DFT results

individual Pt adatom at the Au(111) B-step with triangular microfacets; transition-state theory on PBEsol with r2SCAN+rVV10's prefactor (remark: the same calculation in r2SCAN+rVV10 missed its lab check on barriers; the adatom is metastable, as it's lower once it enters or rearranges the surface; only a scale, as the barrier is under 3 kT); terrace hopping rate per path at 250 °C: 9.1e+10 s⁻¹; terrace hopping rate per path at 400 °C: 1.7e+11 s⁻¹
a single Bi adatom at a B step (with a triangular microfacet) of Al(111); transition-state theory on RPBE with r2SCAN+rVV10's prefactor (remark: the same calculation in r2SCAN+rVV10 missed its lab check on barriers); terrace hopping rate per path at 25 °C: 1.9e+09 s⁻¹; terrace hopping rate per path at 100 °C: 7.2e+09 s⁻¹; terrace hopping rate per path at 250 °C: 3.3e+10 s⁻¹
Mo adatom at a close-packed V(110) step; transition-state theory on PBEsol (remark: the same calculation in r2SCAN+rVV10 missed its lab check on barriers; the adatom is metastable, as it's lower once it enters or rearranges the surface); terrace hopping rate per path at 25 °C: 2.8e+08 s⁻¹; terrace hopping rate per path at 100 °C: 1.6e+09 s⁻¹; terrace hopping rate per path at 250 °C: 1.2e+10 s⁻¹; terrace hopping rate per path at 400 °C: 3.8e+10 s⁻¹
a single Zr adatom at a close-packed step of Ni(100); transition-state theory on r2SCAN+rVV10 with RPBE's prefactor (remark: this method missed its lab check on barriers; the adatom is metastable, as it's lower once it enters or rearranges the surface); terrace hopping rate per path at 25 °C: 17000 s⁻¹; terrace hopping rate per path at 100 °C: 710000 s⁻¹; terrace hopping rate per path at 250 °C: 5.1e+07 s⁻¹; terrace hopping rate per path at 400 °C: 5.4e+08 s⁻¹
a single Nb adatom at an A step (with a square microfacet) of Pt(111); transition-state theory on r2SCAN+rVV10 with PBEsol's prefactor (remark: this method missed its lab check on barriers; the adatom is metastable, as it's lower once it enters or rearranges the surface; the slab's magnetism may be an artefact); terrace hopping rate per path at 25 °C: 4.4e+10 s⁻¹; terrace hopping rate per path at 100 °C: 1.1e+11 s⁻¹
a single Bi adatom at an A step (with a square microfacet) of Hf(0001); transition-state theory on PBEsol (remark: the same calculation in r2SCAN+rVV10 missed its lab check on barriers); terrace hopping rate per path at 25 °C: 3.3e+10 s⁻¹
a single Mg adatom at an A step (with a square microfacet) of Pd(111); transition-state theory on PBEsol (remark: the same calculation in r2SCAN+rVV10 missed its lab check on barriers); terrace hopping rate per path at 25 °C: 1.4e+11 s⁻¹
individual Al adatom at the Zn(0001) B-step with triangular microfacets; transition-state theory on PBEsol with r2SCAN+rVV10's prefactor (remark: the same calculation in r2SCAN+rVV10 missed its lab check on barriers; the adatom is metastable, as it's lower once it enters or rearranges the surface; probably depends on the cell's size; the prefactor is assumed, and may be tenfold off; only a scale, as the barrier is under 3 kT); terrace hopping rate per path at 25 °C: 3.4e+12 s⁻¹; terrace hopping rate per path at 100 °C: 3.5e+12 s⁻¹; terrace hopping rate per path at 250 °C: 3.6e+12 s⁻¹; terrace hopping rate per path at 400 °C: 3.7e+12 s⁻¹